Simulation summary

bixbyite In₂O₃ (Ia-3, no. 206), substitutional vanadium impurity at the indium site, charge +1, spin 1/2, on the In site with 6 O at a mean 2.19 Å, about C2 symmetry, nucleus: V with 6 O at 1.88 to 2.19 Å, part of the defect and with the most spin
functional: HSE
remark: transition-metal guests' couplings missed their lab check; the orbital term is left out, and may be large
⁵¹V principal hyperfine parameter Aii closest to zero: 25.6 MHz
second-strongest principal component of the vanadium-51 hyperfine coupling: -63.0 MHz
⁵¹V principal hyperfine parameter Aii of greatest magnitude: -343 MHz
core-electron contribution to the ⁵¹V Fermi contact coupling: -256 MHz

4H-SiC, substitutional magnesium impurity at the silicon site paired with a substitutional vanadium impurity at the silicon site, 4H polytype, charge -2, spin 1/2, on the quasi-cubic site of Si and the quasi-cubic site of Si, about C1 symmetry, nucleus: V with 4 C at 1.85 to 2.01 Å, part of the defect and with the most spin
functional: HSE
remark: transition-metal guests' couplings missed their lab check; the orbital term is left out, and may be large
⁵¹V principal hyperfine parameter Aii closest to zero: 15.3 MHz
second-strongest principal component of the vanadium-51 hyperfine coupling: 28.0 MHz
⁵¹V principal hyperfine parameter Aii of greatest magnitude: -254 MHz
core-electron contribution to the ⁵¹V Fermi contact coupling: -255 MHz